Computed values

AuAgSn2 (space group P3m1), fixed AuCuSn2 cell by SCAN -> density of states within about 0.4 eV of the Fermi level 0.297 states/eV per atom